When F-substituted beta-Ga2O3 (C2/m, O-site fraction 1.67%, dopant concentration 9.5×10²⁰ cm⁻³) (periodic array of neutral dopants, site beside 3 Ga (1 of them tetrahedral), at the undoped r2SCAN lattice, site symmetry m, no spin-orbit coupling) is calculated with HSE06 on r²SCAN geometries (remark: this method missed its lab check; another form is close in energy, and other methods may prefer it), the calculated change in the band gap (undoped host with as many electrons in jellium) is -0.108 eV, the rise of the absorption edge (undoped host with as many electrons in jellium) is 0.978 eV, the optical effective mass (undoped host with as many electrons in jellium) is 0.404 m_e and the unscreened plasma energy (undoped host with as many electrons in jellium) is 1.80 eV.
When an O atom (bonded to 1 In, 2 Ga and 1 Zn; to 2 Ga and 1 Zn without the defect; 3.46 Å from the defect) at interstitial H (charge -1; as a hydroxyl; nearest metals Ga at 2.4 Å, Ga at 2.6 Å, Zn at 2.9 Å, In at 2.9 Å and Zn at 3.0 Å) in am-InGaZnO4 is calculated with r2SCAN (remark: not checked against measurements; a learned potential made the glass; it may ionize in a larger cell; metals trap two of the electrons, and in HSE06 such forms are almost never as stable as charge +1; includes a lasting rearrangement of the glass; without the cell's charged background, about 0.2 eV higher per unit of positive charge; with the core hole its sign may differ), the initial-state O 1s binding-energy shift (relative to its element's mean in the defect-free film) is 0.49 eV and the initial-state O 1s binding-energy shift (relative to the same atom without the defect) is 0.28 eV.
We ran ωB97M-V//ωB97X-D3(BJ) on the gas-phase electron-impact dissociative ionization e + GeCl(OH)2 → Ge(OH)2⁺ + Cl + 2e (remark: not checked against measurements) and found that its thermochemical threshold energy at 0 K is 11.51 eV.
When gaseous SiH3 is calculated with PBE0-D3(BJ), the Si-H distance (centre to ligand) is 1.485 Å, the intrinsic atomic orbital charge on the central Si is 0.30 e and the Bader charge on the central Si is 2.00 e.
We ran transition-state theory on r²SCAN+rVV10 on the reaction Hf(OtBu)4 → C16H35HfO4* + H* (by C-H scission; Hf(OtBu)4 = tetrakis(tert-butoxo)hafnium) at a full inhibitor layer of trimethoxy(propyl)silane (bound by Si(nPr)(OMe)3 → SiC5H13O2* + CH2O* + ½ H2; 2.0 per nm²) on clean W(110) (1.48 nm² cell, gas at 10 Pa) (remark: not checked against measurements; an unconfirmed saddle; the inhibitors move aside, over an unknown barrier; with estimated vibrations) and found that its Arrhenius activation energy of the reaction from the adsorbed state (250 °C) is 1.76 eV, its log10 of the prefactor of the reaction from the adsorbed state in s⁻¹ (250 °C) is 9.7, its log10 of the rate constant of the reaction from the adsorbed state in s⁻¹ (250 °C) is -7.2, its log10 of the reverse rate constant in s⁻¹ (250 °C) is 5.6 and its log10 of the reaction probability per collision (250 °C) is -18.9.
When one Pt atom on defect-free freestanding single-layer 1T-HfS2 is calculated with RPBE on r²SCAN+rVV10 geometries (remark: not checked against measurements; may not be converged), the barrier to pass through the sheet from where it lands is 2.27 eV.
When an O atom (bonded to 5 In; to 4 In without the defect; 3.41 Å from the defect) at interstitial H (charge +1; as a hydroxyl; nearest metals In at 2.5 Å, In at 2.6 Å, In at 2.7 Å, In at 2.7 Å and In at 2.7 Å) in amorphous In2O3 is calculated with LAK on r²SCAN geometries (remark: such values missed their lab check; a learned potential made the glass), the quadrupole coupling C_Q of ¹⁷O is 2.36 MHz.
When the Fe-Al compound FeAl6 (Cmcm) (r2SCAN structure, axes b < a < c) is calculated with HSE06 + Boltzmann transport with a constant relaxation time (remark: the same calculation in r2SCAN missed its lab check on Hall coefficients for a constant mean free path; a component's sign depends on the scattering that is assumed; so anisotropic that a polycrystal's value can lie far from the mean), the ordinary weak-field Hall coefficient at 295 K (negative if electron-like) (field along a) is -0.556 ×10⁻¹⁰ m³/C, the ordinary weak-field Hall coefficient at 295 K (negative if electron-like) (field along b) is 4.36 ×10⁻¹⁰ m³/C, the ordinary weak-field Hall coefficient at 295 K (negative if electron-like) (field along c) is 20.2 ×10⁻¹⁰ m³/C and the ordinary weak-field Hall coefficient at 295 K (negative if electron-like) (averaged over directions) is 8.01 ×10⁻¹⁰ m³/C.
We ran RPBE on the Ti vacancy on Al-terminated D022 Al3Ti(110) (ideal cut, lowest-energy termination) (remark: the same calculation in r2SCAN missed its lab check on pure metals' adatoms; its lowest form is Al vacancy plus Al on Ti's site; a lower path may exist; uses lower magnetic states in which it wasn't relaxed) and found that its migration barrier (along [-110]) is 3.22 eV, its activation energy of diffusion, formation plus migration (along [-110], stoichiometric crystal at 300 °C) is 4.78 eV, its migration barrier counted from the lowest metastable state on its path (along [-110]) is 3.21 eV, its migration barrier (across [-110]) is 3.22 eV, its activation energy of diffusion, formation plus migration (across [-110], stoichiometric crystal at 300 °C) is 4.78 eV and its migration barrier counted from the lowest metastable state on its path (across [-110]) is 3.21 eV.
When a Ga atom (bonded to 4 O; to 5 O without the defect; 3.86 Å from the defect) at an O vacancy holding one H (charge +1; as H on metal; the missing O was bonded to 3 Ga; nearest metals Ga at 1.7 Å, Ga at 1.9 Å, Ga at 2.1 Å, Ga at 3.3 Å and Ga at 3.4 Å) in am-Ga2O3 is calculated with HSE06 on r²SCAN geometries (remark: such values missed their lab check; a learned potential made the glass), the quadrupole coupling C_Q of ⁷¹Ga is -28.4 MHz.
We ran HSE06 (partly with r²SCAN force constants) + T-matrix and Boltzmann transport on an iron substitutional on silicon (FeSi) in beta-Si3N4 (charge -1, 5 unpaired electrons, no free-carrier scattering, 1e20 defects/cm³) (remark: the same calculation in r2SCAN missed its lab check on dopants that give free carriers; the defect's scattering is probably a little low; leaves out scattering by the defect's spin or reorientation; this method makes the pure crystal's conductivity far too high) and found that its mean phonon-defect scattering rate (2 THz) is 0.71 ns⁻¹, its mean phonon-defect scattering rate (3 THz) is 11 ns⁻¹, its mean phonon-defect scattering rate (4 THz) is 30 ns⁻¹, its mean phonon-defect scattering rate (6 THz) is 200 ns⁻¹, its mean phonon-defect scattering rate (8 THz) is 150 ns⁻¹ and its mean phonon-defect scattering rate (12 THz) is 120 ns⁻¹.
When aqueous complex formation ([Mg(H2O)6]^2+ + C2H3O2^- = [Mg(C2H3O2)(H2O)5]^+ + H2O) (ligand, in any protonation state: acetate) is calculated with ωB97M-V/SMD//B3LYP-D4 with 12 explicit outer waters (remark: this method missed its lab check; the method's mean absolute error on like measurements is 1.8 log units), the log10 of the binding constant at 25 °C is 2.4 and the standard Gibbs energy of reaction at 25 °C is -13.5 kJ/mol.
We ran r2SCAN on K on Al's site in wurtzite AlN (P63mc) (in its lowest form at each charge) (remark: not checked against measurements) and found that its lowest principal value of the elastic dipole (positive if it expands the crystal) (charge -1, Fermi level at the valence band top) is 12.3 eV, its middle principal value of the elastic dipole (positive if it expands the crystal) (charge -1, Fermi level at the valence band top) is 25.0 eV and its highest principal value of the elastic dipole (positive if it expands the crystal) (charge -1, Fermi level at the valence band top) is 26.9 eV.
We ran RPBE//rev-vdW-DF2 on HCHO(ads) → CH2(ads) + O(ads) on NiSi(010) (Ni/Si termination, b < a < c) (remark: not checked against measurements) and found that its reaction energy (each species adsorbed separately) is -0.96 eV.
We ran rev-vdW-DF2 on Sn substituting for one Rh atom 4.5 Å beneath the stepped Rh(211) surface and found that its height of Sn above the clean surface's top atoms is -4.52 Å, its displacement of Sn from the lattice site is 0.03 Å, its distance from Sn to the nearest Rh is 2.72 Å, its Bader charge of Sn is 0.84 e and its largest displacement of a host atom is 0.09 Å.
When an O atom (bonded to 1 In and 3 Zn; 3.03 Å from the defect) at an O vacancy holding two H (charge 0; as two H on metals; the missing O was bonded to 2 In and 1 Ga; nearest metals In at 1.8 Å, Ga at 1.8 Å, In at 2.3 Å, Ga at 3.1 Å and Ga at 3.2 Å) in amorphous In-Ga-Zn oxide (In:Ga:Zn = 1:3:2) is calculated with LAK on r²SCAN geometries (remark: such values missed their lab check; a learned potential made the glass), the quadrupole coupling C_Q of ¹⁷O is -2.58 MHz.
When the gas-phase reaction SeH(SMe) → Se + MeSH is calculated with PBE0-D3(BJ), the magnitude of the transition state's imaginary frequency is 841 cm-1, the Se-H distance in the transition state (breaking bond) is 1.818 Å, the Se-S distance in the transition state (breaking bond) is 2.281 Å and the S-H distance in the transition state (forming bond) is 1.461 Å.
When XeF2 on O-precovered Ir(111) (quarter monolayer, fcc hollows, 2×2 periodicity) (coverage 0.98 per nm², intact) is calculated with rev-vdW-DF2 (remark: not checked against measurements; at best metastable, as a reacted form is lower in r2SCAN+rVV10), the adsorption energy (negative if bound) is -0.32 eV.
When Hf0.5Zr0.5O2 with the monoclinic P21/c structure, Gd acceptors on 6.25% of the cation sublattice, O-site vacancies (1.56%) providing charge compensation (clamped to the polar phase's (001) plane at +1% biaxial strain, in its own lowest orientation, one quasi-random Hf15Zr15Gd2O63 cell) is calculated with r²SCAN+rVV10 (remark: not checked against measurements), the shortest edge of the pseudocubic cell is 5.108 Å, the middle edge of the pseudocubic cell is 5.261 Å and the longest edge of the pseudocubic cell is 5.321 Å.
When polar orthorhombic (Pca21) ZrO2 with Lu on 6.25% of the cation sites and Ta on 6.25% of the cation sites (stress-free, one quasi-random Zr28Lu2Ta2O64 cell) is calculated with PBEsol (remark: not checked against measurements), the Hill bulk modulus is 205 GPa and the Hill shear modulus is 102 GPa.
We ran ωB97X-D3(BJ) on gaseous MoCp2Br2⁺ (doublet, cation of: dibromobis(cyclopentadienyl)molybdenum) and found that its Hirshfeld charge on the Mo atom is 0.57 e, its Hirshfeld charge on each cyclopentadienyl ligand is 0.36 e, its Hirshfeld charge on each Br atom is -0.15 e, its Hirshfeld spin population on the Mo atom is 0.76, its Hirshfeld spin population on each cyclopentadienyl ligand is 0.01 and its Hirshfeld spin population on each Br atom is 0.10.
When Pb on Ge's site in zinc-blende GeSi (F-43m) (ordered model, neutral) is calculated with PBEsol (partly with r²SCAN force constants) + T-matrix and Boltzmann transport (remark: the same calculation in r2SCAN missed its lab check; the real, disordered material conducts heat much less well), the threshold defect concentration (lowering the lattice thermal conductivity at 300 K by 10%) is 8.3e+17 cm⁻³ and the threshold defect concentration (lowering the lattice thermal conductivity at 300 K by 50%) is 4.1e+19 cm⁻³.
We ran LC-ωPBE-D3(BJ)/SMD//B3LYP-D4 with no outer waters and a literature proton hydration energy on the aqueous equilibrium [Ga(C4H4O6)(H2O)4]⁺ ⇌ [Ga(C4H3O6)(H2O)3] + H2O + H⁺ (ligand, in any protonation state: L-tartrate) (remark: the same calculation in ωB97M-V/SMD missed its lab check; the method's mean absolute error on like measurements is 4.1 log units) and found that its pKa at 25 °C is 0.5.
When the gas-phase reaction Zr(OMe)4(CO) → Zr(OMe)4 + CO is calculated with PBE0-D3(BJ) (remark: not checked against measurements), the bond dissociation enthalpy at 298 K is 9.0 kJ/mol and the reaction entropy at 298 K and 1 bar is 102 J/(mol K).